Simulation summary

Q: What does r2SCAN meta-GGA give for Hf5Si3 on Si(001), with segregated Ga?
A: The specific interfacial energy is 0.88 J/m².

Q: What does r2SCAN meta-GGA give for Rh on 6H-SiC (0001)?
A: The specific interfacial energy is -0.24 J/m².

Task: estimate the r2SCAN meta-GGA result for ZrIr2 on GaAs (110).
Answer: specific interfacial energy 0.71 J/m²

Task: estimate the r2SCAN meta-GGA result for Ga on Ge (111).
Answer: specific interfacial energy 0.56 J/m²

Task: estimate the r2SCAN meta-GGA result for MoB on diamond (001).
Answer: specific interfacial energy 5.07 J/m²

Task: estimate the r2SCAN meta-GGA result for Ta on ZnO (10-10).
Answer: specific interfacial energy -0.74 J/m²

Q: What does r2SCAN meta-GGA give for ScPd on diamond(111)?
A: The specific interfacial energy is 1.93 J/m².

Q: What does r2SCAN meta-GGA give for RhPb on Si (001)?
A: The specific interfacial energy is -0.33 J/m².

Task: estimate the r2SCAN meta-GGA result for ZrSi2 on Si (110), with Pt segregated at the interface.
Answer: specific interfacial energy 0.60 J/m²

Q: What does r2SCAN meta-GGA give for NiAs2 on diamond (001)?
A: The specific interfacial energy is 2.99 J/m².

Task: estimate the r2SCAN meta-GGA result for NbAl3 on β-Ga2O3 (-201).
Answer: specific interfacial energy -2.43 J/m²

Q: What does r2SCAN meta-GGA give for ScAu on 6H-SiC (0001)?
A: The specific interfacial energy is 1.56 J/m².

Task: estimate the r2SCAN meta-GGA result for NbCr2 on diamond (001).
Answer: specific interfacial energy 3.47 J/m²

Q: What does r2SCAN meta-GGA give for ZrMo2 on 4H-SiC(0001)?
A: The specific interfacial energy is 0.61 J/m².

Q: What does r2SCAN meta-GGA give for NiSi on Si (111), with Be segregated at the interface?
A: The specific interfacial energy is 1.19 J/m².

Task: estimate the r2SCAN meta-GGA result for MoSi2 on Si (001), with Ca segregated at the interface.
Answer: specific interfacial energy 1.46 J/m²

Q: What does r2SCAN meta-GGA give for SrSi on ZnS (110)?
A: The specific interfacial energy is -1.25 J/m².

Q: What does r2SCAN meta-GGA give for Ti3SiC2 on CdS (0001)?
A: The specific interfacial energy is -2.18 J/m².

Q: What does r2SCAN meta-GGA give for ScRh3 on GaAs(001)?
A: The specific interfacial energy is -0.08 J/m².

Task: estimate the r2SCAN meta-GGA result for MoSi2 on AlGaSb2 (110).
Answer: specific interfacial energy 1.60 J/m²

Q: What does r2SCAN meta-GGA give for Ni3B on 6H-SiC (0001)?
A: The specific interfacial energy is 1.33 J/m².

Q: What does r2SCAN meta-GGA give for Hf3Si2 on Si(001), with segregated Bi?
A: The specific interfacial energy is 1.34 J/m².

Task: estimate the r2SCAN meta-GGA result for Ni3Sb on SiGe (110).
Answer: specific interfacial energy 0.10 J/m²

Q: What does r2SCAN meta-GGA give for PdSi on Si (110), with B segregated at the interface?
A: The specific interfacial energy is 1.08 J/m².